First-principles data

Q: What does DFT-r2SCAN give for Be1 S5 Sr2 U1 (space group Cmc2<sub>1</sub>)?
A: The electron mass parallel to the a-axis is 4.0 m_0.

Task: estimate the r²SCAN+rVV10 result for Cs6 Mo1 P4 (space group P6<sub>3</sub>mc).
Answer: ab-plane effective electron mass 2.6 m_0 and electron mass parallel to the c-axis 3.3 m_0